First-principles data

formula & functional & remark & hopping diffusion barrier E_hop along the lowest-barrier direction [eV] & activation energy for adatom exchange with a surface atom [eV] \\
\hline
Ru/Au(100) (single adatom) & GGA-PBEsol & the same calculation in r2SCAN+rVV10 missed its lab check on barriers; the adatom is metastable, as it's lower once it enters or rearranges the surface & 1.395 & 0.274 \\